Calculated properties

[r2SCAN+D3(BJ)] orthorhombic InAlTe3 [Cmc21]: me* = 0.51 m_0
[PBEsol] rhombohedral Rb2Na2HgAs2 [R-3m]: me* = 0.23 m_0
[TASK] tetragonal K2SrMgP2 [P-4m2]: me* = 0.30 m_0
[TASK] trigonal RbMgBiCl6 [P312] (remark: doubtful): me* = 2.57 m_0
[r2SCAN+D3(BJ)] monoclinic Li2Ba2ZrS5 [C2/m]: me* = 0.56 m_0
[SCAN] tetragonal PtSO4 [I-4]: me* = 3.66 m_0
[MS1] monoclinic ordered MgGeP1.5Sb0.5 [C2]: me* = 0.25 m_0
[HSE06] monoclinic AgAl2O3Cl [Cm]: me* = 0.41 m_0
[r2SCAN] orthorhombic ordered Cd0.6Zn0.4Se0.4S0.4Te0.2 [Imm2]: me* = 0.12 m_0
[TASK] CdZn2Se2Te [P3m1]: me* = 0.15 m_0
[r2SCAN] triclinic MgIn2Se3S [P1]: me* = 0.21 m_0
[LDA] triclinic ordered YAl0.5In0.5I4 [P-1] (remark: doubtful: the gap is so narrow that the bands may be inverted): me* = 0.77 m_0